First-principles data

rev-vdW-DF2 run on Re2SSe2Te (P-1, No. 2) finished: directionally averaged hole effective mass (harmonic mean) = 0.817 m_0
r²SCAN run on Ag3Au5Sn intermetallic (Imm2, No. 44) finished: atomic volume = 18.1 Å³ per atom
r²SCAN run on Mg3CdPt6Si2 (R3m) finished: mass per unit volume = 12.08 g/cm^3, ⟨dNN⟩ = 2.567 Å, unit-cell edge length a = 5.455 Å, length of lattice vector c = 22.60 Å, mean separation ⟨d⟩ between magnesium and its 16 closest neighbors = 3.071 Å, mean separation ⟨d⟩ between cadmium and its 16 closest neighbors = 3.079 Å
HSE12s run on Y3CuAl3Si2 (P31m), Ga substituting for Al, 1 in 9 finished: density of states N(E) averaged over approximately EF ± 0.4 eV = 0.330 states/eV per atom
r2SCAN-L run on NaO5PTe (P-1, No. 2) finished: onset of the high-absorption region (α ≥ 10/μm) = 4.425 eV, reflectivity R(λ = 589 nm) = 10.45 %, refractive index at 589 nm = 1.955, Im(ñ) at 589 nm = 0.000, refractive index at 193 nm = 1.981, Im(ñ) at 193 nm = 1.081
HSE run on BaHg2 intermetallic (Imma, No. 74), (110)-oriented surface, 4.3-Å-thick slab (remark: doubtful: it includes the strain energy of another functional's geometry) finished: specific surface energy = 0.46 J/m2
HSE run on hexagonal NTa2 (P-31m, No. 162), Sr_Ta defect, 1 in every 18 substituted finished: substitution energy = 3.99 eV
r²SCAN run on MoSi2 (Pnma) finished: calculated band gap = 0.00 eV